Fe-Pd-Cu-Pt compound Fe2Pd4CuPt (Cmmm), external pressure of 4 GPa; v2-sregTM; total magnetic moment per atom: 0.97 μB per atom
scandium vanadium aluminum nitride Sc2VAlN (P4/mmm); MS2; total magnetic moment per atom: 0.26 μB per atom
Cu2NiSiO4 (P2/m), ε_[001] = +1.6%, uniaxial; PBEsol; total magnetic moment per atom: 0.25 μB per atom
cobalt(II) orthovanadate (P-1); PBEsol; total magnetic moment per atom: 0.54 μB per atom
ordered SrCo3Al1.5Ga0.5 (P-6m2); PBEsol; total magnetic moment per atom: 0.35 μB per atom
Sr2Pd2FeRuGe4 (C222); PBEsol (remark: doubtful); total magnetic moment per atom: 0.00 μB per atom
FeTaO4 (F222); r2SCAN-L; total magnetic moment per atom: 0.00 μB per atom
vanadium ruthenium iridium oxide VRuIr2O8 (Immm); revTPSS; total magnetic moment per atom: 0.07 μB per atom